DFT results

PtCuAl (Fdd2) / r2SCAN meta-GGA / average QTAIM charge of Pt -1.86 e / average QTAIM charge of Cu -0.18 e / average QTAIM charge of Al 2.04 e
Ba3Mg4Zn4 (Immm) / r2SCAN meta-GGA / hyperbolic bandwidth 0.00 eV / mean interband ε″ (800–2500 nm) 38
ordered NaCuTe0.5Se0.5 (P-6m2) / r2SCAN meta-GGA / Bader volume averaged over Na sites 9.7 Å^3 / Bader volume averaged over Cu sites 19.1 Å^3 / Bader volume averaged over Te sites 39.4 Å^3 / Bader volume averaged over Se sites 34.6 Å^3
LaAu6In (Pmm2) / HSE06 hybrid DFT / calculated E_gap 0.00 eV